First-principles data

* Cu2GeS3 (space group Imm2), -1.2% uniaxial strain along [001]: r2SCAN maximum distance from Cu to its first-shell neighbors 2.299 Å, strain averaged over the two transverse directions 0.483 %
* Zn2Cu4Si2Se5S3 (space group P1): r2SCAN maximum distance from Cu to its first-shell neighbors 2.448 Å